First-principles data

[PBEsol ΔSCF on r2SCAN+rVV10 geometries] clean NiSi(010) slab (Miller indices referred to the Pnma cell with b shortest), surface Ni atom (bonded to 4 Si, and to S of the adsorbate; level with the adsorbate-free surface's top heavy atom) beside adsorbed atomic S, coverage 0.89 per nm² (remark: its lab check passed, but had no case like this; the thin slab distorts; the surface is metastable, as it has a lower form; a bond of the surface opens): Ni 2p3/2 BE shift from the substrate signal = -0.70 eV